DFT results

an isolated slab of 4 cation layers cleaved from bulk rutile TiO2 (P42/mnm) along the (110) plane (bare) was studied in r²SCAN+rVV10 (remark: not checked against measurements), where its ECoN in cation layer 1 from the surface (mean of both sides) equals 5.0 and its ECoN in cation layer 2 from the surface (mean of both sides) equals 5.5.
an M-phase (P21/c) HfO2 (111) film with 5 layers of metal ions and vacuum on both sides (with 3 NH3 taken up on each face per 49 Å² cell) was studied in r²SCAN+rVV10 (remark: not checked against measurements), where its ECoN in cation layer 1 from the surface (mean of both sides) equals 6.3, its ECoN in cation layer 2 from the surface (mean of both sides) equals 6.7 and its ECoN in cation layer 3 from the surface (mean of both sides) equals 6.8.
a freestanding (0001)-oriented film of wurtzite ZnO (P63mc, 6 cation layers thick) (2×2 cell, with 2 × (NH2⁻ added on the positive face and H⁺ added on the negative face) per 36 Å² cell) was studied in r²SCAN+rVV10 (remark: not checked against measurements), where its effective coordination number (ECN) in cation layer 1, counting from the positively polarised face equals 4.0, its effective coordination number (ECN) in cation layer 2, counting from the positively polarised face equals 4.0, its effective coordination number (ECN) in cation layer 3, counting from the positively polarised face equals 4.0, its effective coordination number (ECN) in cation layer 4, counting from the positively polarised face equals 4.0, its effective coordination number (ECN) in cation layer 5, counting from the positively polarised face equals 4.0 and its effective coordination number (ECN) in cation layer 6, counting from the positively polarised face equals 3.8.
Within r²SCAN+rVV10, an M-phase (P21/c) ZrO2 (011) film with 12 layers of metal ions and vacuum on both sides (bare) (remark: not checked against measurements) is found to have an ECoN in cation layer 1 from the surface (mean of both sides) of 5.2, an ECoN in cation layer 2 from the surface (mean of both sides) of 6.4, an ECoN in cation layer 3 from the surface (mean of both sides) of 6.8, an ECoN in cation layer 4 from the surface (mean of both sides) of 6.7, an ECoN in cation layer 5 from the surface (mean of both sides) of 6.8 and an ECoN in cation layer 6 from the surface (mean of both sides) of 6.7.
a β-Ga2O3(001) slab in vacuum (2 cation layers, bulk space group C2/m) (indexed on a 12.2 × 3.0 × 5.8 Å cell, bare) was studied in r²SCAN+rVV10 (remark: not checked against measurements; the film left that phase as it relaxed, and what it became depends on the search), where its ECoN in cation layer 1 from the surface (mean of both sides) equals 3.9.
Within r²SCAN+rVV10, a freestanding Hf0.5Zr0.5O2 membrane with (011) faces and 8 cation layers, derived from the polar oIII polymorph (Pca2_1) (polar axis c, Hf and Zr in alternate planes, at -1.5% biaxial strain, with 1 × (OH⁻ added on the positive face and H⁺ added on the negative face) per 36 Å² cell) (remark: not checked against measurements) is found to have an effective coordination number (ECN) in cation layer 1, counting from the positively polarised face of 5.6, an effective coordination number (ECN) in cation layer 2, counting from the positively polarised face of 6.5, an effective coordination number (ECN) in cation layer 3, counting from the positively polarised face of 6.8, an effective coordination number (ECN) in cation layer 4, counting from the positively polarised face of 6.7, an effective coordination number (ECN) in cation layer 5, counting from the positively polarised face of 6.7 and an effective coordination number (ECN) in cation layer 6, counting from the positively polarised face of 6.7.
Within r²SCAN+rVV10, the 9-cation-layer free-standing (100) slab of NaCl-type MgO (Fm-3m) (bare) (remark: not checked against measurements) is found to have an ECoN in cation layer 1 from the surface (mean of both sides) of 5.0, an ECoN in cation layer 2 from the surface (mean of both sides) of 6.0, an ECoN in cation layer 3 from the surface (mean of both sides) of 6.0, an ECoN in cation layer 4 from the surface (mean of both sides) of 6.0 and an ECoN in cation layer 5 from the surface (mean of both sides) of 6.0.
Within r²SCAN+rVV10, the 7-cation-layer free-standing (110) slab of NaCl-type AlN (Fm-3m) (bare) (remark: not checked against measurements) is found to have an ECoN in cation layer 1 from the surface (mean of both sides) of 3.9, an ECoN in cation layer 2 from the surface (mean of both sides) of 5.8, an ECoN in cation layer 3 from the surface (mean of both sides) of 6.0 and an ECoN in cation layer 4 from the surface (mean of both sides) of 6.0.
Within r²SCAN+rVV10, an unsupported ultrathin film of alpha-phase Al2O3 (corundum, R-3c) consisting of 8 cation layers parallel to (01-12) (indexed on a 4.8 × 4.8 × 13.0 Å cell, at +2% biaxial strain, bare) (remark: not checked against measurements) is found to have an ECoN in cation layer 1 from the surface (mean of both sides) of 4.7, an ECoN in cation layer 2 from the surface (mean of both sides) of 5.7, an ECoN in cation layer 3 from the surface (mean of both sides) of 5.7 and an ECoN in cation layer 4 from the surface (mean of both sides) of 5.8.